With r2SCAN+rVV10, we obtain for Ce4AsP3 (Pmmm, no. 47) a ΔEf of -1.73 eV per atom. With r2SCAN+rVV10, we obtain for Sr2AgAu3Sb4 (P-4m2, no. 115) a ΔEf of -0.56 eV per atom.